We ran HISS on substitutional Si on the C site near the SiO2/4H-SiC(11-20) interface (6.8 Å inside the 4H-SiC as measured from interface 1, site with 4 bonds to Si) (remark: one site in one model; shallow levels aren't counted) and found that its favoured charge state with the Fermi energy at the 4H-SiC VBM is 1 e and its stable charge state for EF at the 4H-SiC conduction band minimum is 0.00 e.